First-principles data

We ran ωB97M-V/SMD//B3LYP-D4 on Si-Si scission of SiH(OH)-SiH₂ in the ring SiH(OH)(SiH₂)₅ by HF₂⁻, aqueous phase, a-Si cluster model (3 additional explicit water molecules, 1 M etchant, associative mechanism) (remark: this method missed its lab check) and found that its electronic energy of the reactant complex relative to the separated reactants is -40.2 kJ/mol, its electronic energy of the first transition state relative to the separated reactants (Si-F forms and 2 H transfers) is -9.5 kJ/mol, its electronic energy of the first intermediate relative to the separated reactants (adduct) is -28.7 kJ/mol, its electronic energy of the second transition state relative to the separated reactants (Si-Si breaks) is -9.3 kJ/mol, its electronic energy of the second intermediate relative to the separated reactants (with the bond broken and a new group on the center) is -15.2 kJ/mol and its electronic energy of the third transition state relative to the separated reactants (3 H transfers) is 2.1 kJ/mol.